DFT results

compound, symmetry, system, functional, remark, result
Sn2HfSiO8, Cmmm, -1.5% biaxial strain in the (001) plane, MACE-MPA-0 (machine-learned potential), -, average volume per atom 11.1 Å3/atom
Cs3BrI2, I4/mmm, -, PBEsol, without LO-TO splitting, highest Γ-point phonon frequency 73 cm^-1
Ti2ZrHfSe8, P3m1, -, r²SCAN+D3(BJ), doubtful: the gap is so narrow that the bands may be crossed or inverted, computed energy gap 0.11 eV
NbBa2InO6, P4/mmm, at 1.5 GPa, r2SCAN, -, volume change -0.974 %
ZnCuSe2, R3m, +2% biaxial strain in the (0001) plane, PBE, -, "DOS within ~0.2 eV of EF 0.563 states/eV per atom; average Fermi velocity 4.047 10⁵ m/s; total energy per atom referenced to zero strain 5.737 meV atom⁻¹; average in-plane normal stress (+ tensile, − compressive) 2.082 GPa"
Cd4SSeTe2, Pm, -, rev-vdW-DF2, -, average volume per atom 25.6 Å3/atom
Al2NP, R3m, -, PET-OMat-S (machine-learned potential), -, average volume per atom 15.2 Å3/atom
Sn5Ge5Si2, Cm, -, GFN1-xTB (tight binding), without LO-TO splitting, highest Γ-point phonon frequency 416 cm^-1
HfZrO4, P21/m, -2% biaxial strain in the (001) plane, PBE, -, electron effective mass m* 0.79 mₑ
AlGaZnO4, Imma, -, PBEsol, -, Debye temperature from elastic wave velocities 638.2 K
Ti2HfSe6, -, ultrathin sheet, CHGNet 0.3.0 (machine-learned potential), -, average in-plane Young's modulus Y2D 24.10 N/m
Ag2B3, P63/mmc, on the lattice of Ru2B3, PBE, doubtful, DOS within ~0.2 eV of EF 0.263 states/eV per atom